Formula, Case, Method, Remark, "log10 of the net rate per site in s⁻¹ at 150 °C, ignoring competing reactions", "log10 of the net rate per site in s⁻¹ at 250 °C, ignoring competing reactions", "log10 of the net rate per site in s⁻¹ at 350 °C, ignoring competing reactions", "log10 of the net rate per site in s⁻¹ at 450 °C, ignoring competing reactions"
"methyl-terminated amorphous SiO2 with residual OH (2.8 Si-CH3 and 1.4 OH per nm²), a model of SiOCH", "reaction O-H* + SiH2I2 → O-SiHI2* + H2, 1.45 nm² cell, gas at 10 Pa", transition-state theory on optB88-vdW//r²SCAN+rVV10, r2SCAN+rVV10 missed its lab check on sticking probabilities; one patch of a glass that a learned potential made; the slab may have a lower form; with estimated vibrations, -11.2, -9.4, -8.2, -7.3
amorphous Si3N4 surface with 4.3 NH2 nm⁻² and 4.3 NH nm⁻², "reaction N-H* + MoOF4 → N-MoF4(OH)*, 1.16 nm² cell, gas at 10 Pa", transition-state theory on HSE06-D3(BJ)//r²SCAN+rVV10, "r2SCAN+rVV10 missed its lab check on sticking probabilities; a higher saddle may lie on the way; an electron probably moves on adsorption; its edge-sharing tetrahedra may be unusually reactive; one patch of a glass that a learned potential made; the product can fall back, so it assumes a further step that takes 1 s; the saddle may be that of another motion; the slab has a lower form; with estimated vibrations", -15.2, -12.3, -11.2, -11.3